According to DFT (PBEsol), a Nb dopant on a Mo site in ordered W0.5Mo0.5 (Cmmm) (6.25% Nb substitution) has a lattice constant a of 3.143 Å, a lattice constant b of 4.450 Å, a lattice constant c of 4.448 Å, a mean distance from the doped site to its 8 nearest neighbours of 2.740 Å and a change in volume per atom of 0.391 %.